crystal  symmetry  case  functional  remark  result
RuRh₂Ag  P4/mmm, no. 123  -  MACE-MPA-0 (machine-learned potential)  -  bulk modulus 184 GPa
MgCdS₂  P4/mmm, no. 123  -  LAK  -  energy of formation -1.19 eV per atom
Y₃PtZn₂  P4/mmm, no. 123  -  BEEF-vdW  without LO-TO splitting  top optical phonon 178 cm⁻¹
TaNiGe  P-6m2  -  OFR2  -  energy of formation -0.30 eV per atom
Bi₄As₂Se₃S  Cm, no. 8  -  r²SCAN  -  mean distance from As to its nearest neighbour 2.433 Å
Mg2ZnCu3  R-3m  -  r²SCAN  -  resistivity times mean free path, ρλ (along c) 7.518 10⁻¹⁶ Ω m²
CoNi₂Cu  R3̄m, no. 166  -  r2SCAN+rVV10  -  calculated band gap 0.00 eV
Ge₇C  Amm2, no. 38  biaxially strained by +0.8% in the (001) plane  GGA-PBEsol  -  volume 20.1 Å³ per atom
Hf₂IrCo₃  R3̄m, no. 166  -  HSE  doubtful: the cells may be in different spin or electronic states, so their differences needn't come from the stated change  volume 15.1 Å³ per atom
Cu₂CrS₄  I4̄2m, no. 121  -  rVV10  -  energy of formation -0.49 eV per atom
CdSnGeZnS₄  Pm, no. 6  -  GGA-PBEsol  doubtful  mean electronic relative permittivity 10.52; long-wavelength refractive index (mean over directions) 3.243
SnGe2C2  Imm2  -  r²SCAN  -  lowest optical phonon at the zone centre (negative if imaginary) -706.3 cm⁻¹